Calculated properties

InTe (C2/m), Pb_In (site 2 of 3), 1 in 18
functional: r2SCAN+D3(BJ)
remark: doubtful
substitution energy E_sub: 0.9 eV

Zr3O (R-3c), Pb_Zr, 1 in 24
functional: PET-OMAD-S (machine-learned potential)
substitution energy E_sub: 0.9 eV

cubic SrTiO3, Ir_Sr, 1 in 8
functional: r2SCAN
remark: doubtful: the cell's symmetry or starting geometry may have kept it from a lower structure
substitution energy E_sub: 11.3 eV

SrZn2Al6 (P4/mmm), La_Sr, 1 in 4
functional: MS-PBEl
remark: doubtful: it includes the strain energy of another functional's geometry
substitution energy E_sub: -0.8 eV